Calculated properties

triclinic Lu2B4O8(C2O4) (space group #2) by DFT-r2SCAN => high-frequency dielectric constant ε_∞ (r2SCAN) 2.81
orthorhombic NaBeP (space group #62) by DFT-r2SCAN => high-frequency dielectric constant ε_∞ (r2SCAN) 7.52